Simulation summary

Crystal  Symmetry  Functional  Result
tetragonal SnInCoLa2  P4/mmm  r2SCAN  5s orbital population per In atom (occupied states) 1.2; occupied In 5s band centre relative to E_F -5.58 eV; 5p orbital population per In atom (occupied states) 1.9; occupied In 5p band centre relative to E_F -2.16 eV; 5s orbital population per Sn atom (occupied states) 1.5; occupied Sn 5s band centre relative to E_F -6.71 eV
TbNiSb2  P4/nmm  r2SCAN  5p orbital population per Sb atom (occupied states) 3.5; occupied Sb 5p band centre relative to E_F -3.36 eV
monoclinic Nb8Ta3  C2/m  r2SCAN  5d orbital population per Ta atom (occupied states) 3.9; occupied Ta 5d band centre relative to E_F -1.67 eV; 4d orbital population per Nb atom (occupied states) 4.3; occupied Nb 4d band centre relative to E_F -1.65 eV
monoclinic CuPbCsS2  P2/c  r2SCAN+rVV10  5p orbital population per Cs atom (occupied states) 6.0; DOS-weighted average of E − E_VBM over occupied Cs 5p states -8.48 eV; 6s orbital population per Pb atom (occupied states) 1.9; DOS-weighted average of E − E_VBM over occupied Pb 6s states -7.41 eV; 6p orbital population per Pb atom (occupied states) 1.7; 3d orbital population per Cu atom (occupied states) 9.7
monoclinic Cs3AsTe3  C2/m  r2SCAN+rVV10  5p orbital population per Cs atom (occupied states) 6.0; DOS-weighted average of E − E_VBM over occupied Cs 5p states -8.72 eV; 4s orbital population per As atom (occupied states) 1.8; DOS-weighted average of E − E_VBM over occupied As 4s states -10.62 eV; 4p orbital population per As atom (occupied states) 3.1; DOS-weighted average of E − E_VBM over occupied As 4p states -3.37 eV
Pt2ZnAl3  Pmc21  r2SCAN  5d orbital population per Pt atom (occupied states) 9.1; occupied Pt 5d band centre relative to E_F -4.47 eV; 3d orbital population per Zn atom (occupied states) 10; occupied Zn 3d band centre relative to E_F -7.78 eV; 3p orbital population per Al atom (occupied states) 2.3; occupied Al 3p band centre relative to E_F -4.60 eV
orthorhombic ZnMo3Ti4  Pmmm  r2SCAN  3d orbital population per Ti atom (occupied states) 2.9; occupied Ti 3d band centre relative to E_F -1.48 eV; 4d orbital population per Mo atom (occupied states) 5.5; occupied Mo 4d band centre relative to E_F -1.72 eV; 3d orbital population per Zn atom (occupied states) 9.9; occupied Zn 3d band centre relative to E_F -7.12 eV
cubic GaCuMgLa  F-43m  r2SCAN  5d orbital population per La atom (occupied states) 2.8; occupied La 5d band centre relative to E_F -2.26 eV; 4f orbital population per La atom (occupied states) 0.2; occupied La 4f band centre relative to E_F -1.48 eV; 3d orbital population per Cu atom (occupied states) 9.7; occupied Cu 3d band centre relative to E_F -2.85 eV
Y6NiBi2  P-62m  r2SCAN+rVV10  4d orbital population per Y atom (occupied states) 2.1; occupied Y 4d band centre relative to E_F -1.69 eV; 3d orbital population per Ni atom (occupied states) 8.8; occupied Ni 3d band centre relative to E_F -1.94 eV; 6s orbital population per Bi atom (occupied states) 1.6; occupied Bi 6s band centre relative to E_F -11.46 eV
K2MnCr2Te6  C2/m  r2SCAN+rVV10  3p orbital population per K atom (occupied states) 6.0; occupied K 3p band centre relative to E_F -14.94 eV; 3d orbital population per Mn atom (occupied states) 5.5; occupied Mn 3d band centre relative to E_F -3.80 eV; 3d orbital population per Cr atom (occupied states) 4.8; occupied Cr 3d band centre relative to E_F -2.38 eV
TlPbLaBr6  P-31c  r2SCAN+rVV10  5d orbital population per La atom (occupied states) 1.6; 4f orbital population per La atom (occupied states) 0.2; DOS-weighted average of E − E_VBM over occupied La 4f states -1.32 eV; 4p orbital population per Br atom (occupied states) 5.4; DOS-weighted average of E − E_VBM over occupied Br 4p states -1.77 eV
tetragonal RhBaN  P42/mmc  r2SCAN  5p orbital population per Ba atom (occupied states) 6.0; occupied Ba 5p band centre relative to E_F -12.88 eV; 4d orbital population per Rh atom (occupied states) 8.0; occupied Rh 4d band centre relative to E_F -2.18 eV; 2p orbital population per N atom (occupied states) 4.1; occupied N 2p band centre relative to E_F -3.77 eV
Li3CuI4  I-42m  r2SCAN+rVV10  3d orbital population per Cu atom (occupied states) 9.9; DOS-weighted average of E − E_VBM over occupied Cu 3d states -0.64 eV; 5p orbital population per I atom (occupied states) 5.6; DOS-weighted average of E − E_VBM over occupied I 5p states -2.55 eV
Rb2PdBr4Cl2  I4/mmm  r2SCAN+rVV10  4p orbital population per Rb atom (occupied states) 6.0; DOS-weighted average of E − E_VBM over occupied Rb 4p states -9.22 eV; 4d orbital population per Pd atom (occupied states) 8.4; DOS-weighted average of E − E_VBM over occupied Pd 4d states -3.76 eV; 4p orbital population per Br atom (occupied states) 5.4; DOS-weighted average of E − E_VBM over occupied Br 4p states -1.66 eV
tetragonal SnIn2Ag  P4/mmm  r2SCAN  4d orbital population per Ag atom (occupied states) 9.8; occupied Ag 4d band centre relative to E_F -5.24 eV; 5s orbital population per In atom (occupied states) 1.3; occupied In 5s band centre relative to E_F -4.98 eV; 5p orbital population per In atom (occupied states) 2.0; occupied In 5p band centre relative to E_F -3.67 eV
tetragonal SnAlRu2  P4/mmm  r2SCAN  5p orbital population per Sn atom (occupied states) 2.4; occupied Sn 5p band centre relative to E_F -4.48 eV
tetragonal RhAlCdO4  P4122  r2SCAN  2p orbital population per O atom (occupied states) 5.1; DOS-weighted average of E − E_VBM over occupied O 2p states -4.00 eV
trigonal Al8Mg3La  P3m1  r2SCAN  5d orbital population per La atom (occupied states) 2.8; occupied La 5d band centre relative to E_F -2.25 eV; 4f orbital population per La atom (occupied states) 0.2; occupied La 4f band centre relative to E_F -1.35 eV; 3p orbital population per Al atom (occupied states) 2.4; occupied Al 3p band centre relative to E_F -3.59 eV
rhombohedral Zr3PbK2O8  R3m  r2SCAN  4d orbital population per Zr atom (occupied states) 1.8; DOS-weighted average of E − E_VBM over occupied Zr 4d states -2.99 eV; 2p orbital population per O atom (occupied states) 5.0; DOS-weighted average of E − E_VBM over occupied O 2p states -2.05 eV
tetragonal IrNi4Y2As3  P-4m2  r2SCAN  4d orbital population per Y atom (occupied states) 2.2; occupied Y 4d band centre relative to E_F -3.05 eV; 3d orbital population per Ni atom (occupied states) 8.8; occupied Ni 3d band centre relative to E_F -2.17 eV; 5d orbital population per Ir atom (occupied states) 8.1; occupied Ir 5d band centre relative to E_F -2.86 eV
La2Ni3Ga2  Cmcm  r2SCAN  5d orbital population per La atom (occupied states) 2.3; occupied La 5d band centre relative to E_F -2.45 eV; 4f orbital population per La atom (occupied states) 0.2; occupied La 4f band centre relative to E_F -1.62 eV; 3d orbital population per Ni atom (occupied states) 8.9; occupied Ni 3d band centre relative to E_F -1.82 eV
monoclinic C4H2CsN3O4  P21/c  r2SCAN+rVV10  5p orbital population per Cs atom (occupied states) 6.0; DOS-weighted average of E − E_VBM over occupied Cs 5p states -5.50 eV; 2p orbital population per C atom (occupied states) 2.3; DOS-weighted average of E − E_VBM over occupied C 2p states -5.65 eV; 2p orbital population per O atom (occupied states) 4.7; DOS-weighted average of E − E_VBM over occupied O 2p states -2.84 eV
tetragonal ZnCdMg30O32  P4/mmm  r2SCAN  4d orbital population per Cd atom (occupied states) 9.9; DOS-weighted average of E − E_VBM over occupied Cd 4d states -6.88 eV; 3d orbital population per Zn atom (occupied states) 9.9; DOS-weighted average of E − E_VBM over occupied Zn 3d states -4.58 eV; 2p orbital population per O atom (occupied states) 5.5; DOS-weighted average of E − E_VBM over occupied O 2p states -2.58 eV
tetragonal Zn9CuRu2  P4/mmm  r2SCAN  4d orbital population per Ru atom (occupied states) 8.1; occupied Ru 4d band centre relative to E_F -2.30 eV; 3d orbital population per Cu atom (occupied states) 9.8; occupied Cu 3d band centre relative to E_F -3.48 eV; 3d orbital population per Zn atom (occupied states) 10; occupied Zn 3d band centre relative to E_F -7.80 eV
cubic MnTl2F6  Fm-3m  r2SCAN+U  6s orbital population per Tl atom (occupied states) 1.9; DOS-weighted average of E − E_VBM over occupied Tl 6s states -1.44 eV; 6p orbital population per Tl atom (occupied states) 0.4; DOS-weighted average of E − E_VBM over occupied Tl 6p states -2.91 eV; 3d orbital population per Mn atom (occupied states) 4.6; DOS-weighted average of E − E_VBM over occupied Mn 3d states -4.26 eV
monoclinic Pd5Ni2  C2/c  r2SCAN  3d orbital population per Ni atom (occupied states) 8.6; occupied Ni 3d band centre relative to E_F -2.36 eV; 4d orbital population per Pd atom (occupied states) 9.3; occupied Pd 4d band centre relative to E_F -2.77 eV
triclinic C15H21N2P  P-1  r2SCAN+rVV10  2p orbital population per N atom (occupied states) 4.1; DOS-weighted average of E − E_VBM over occupied N 2p states -4.28 eV
monoclinic Au3Ba6Br2  C2/m  r2SCAN  5p orbital population per Ba atom (occupied states) 6.0; occupied Ba 5p band centre relative to E_F -14.66 eV; 5d orbital population per Au atom (occupied states) 9.8; occupied Au 5d band centre relative to E_F -4.85 eV; 4p orbital population per Br atom (occupied states) 5.8; occupied Br 4p band centre relative to E_F -5.58 eV
Bi2CuNbO6  P21/c  r2SCAN  4d orbital population per Nb atom (occupied states) 2.5; DOS-weighted average of E − E_VBM over occupied Nb 4d states -5.34 eV; 2p orbital population per O atom (occupied states) 5.0; DOS-weighted average of E − E_VBM over occupied O 2p states -4.20 eV
monoclinic Al3Ta4Y2N3  C2/c  r2SCAN  2p orbital population per N atom (occupied states) 4.0; occupied N 2p band centre relative to E_F -6.11 eV
cubic GaFeMnCr  F-43m  r2SCAN  3d orbital population per Cr atom (occupied states) 5.1; occupied Cr 3d band centre relative to E_F -2.50 eV; 3d orbital population per Mn atom (occupied states) 5.6; occupied Mn 3d band centre relative to E_F -2.89 eV; 3d orbital population per Fe atom (occupied states) 6.9; occupied Fe 3d band centre relative to E_F -1.87 eV
tetragonal GaCuV2  P4/mmm  r2SCAN  3d orbital population per V atom (occupied states) 4.0; occupied V 3d band centre relative to E_F -1.54 eV; 3d orbital population per Cu atom (occupied states) 9.6; occupied Cu 3d band centre relative to E_F -3.37 eV; 4s orbital population per Ga atom (occupied states) 1.2; occupied Ga 4s band centre relative to E_F -7.16 eV